r2SCAN+rVV10 run on amorphous SiO2 surface at a coverage of 4.1 OH per nm², C atom (in a molecule with no bond to the surface; bonded to 3 H and Si; one of 3 alike) of intact adsorbed SiMe3(OEt), coverage 0.69 per nm² (remark: one small patch, and a learned potential made the glass; the surface is metastable, as it has a lower form) finished: C–H bond length = 1.09 angstrom, C–Si bond length = 1.86 angstrom, perpendicular height above the outermost heavy atom of the adsorbate-free substrate = 1.6 angstrom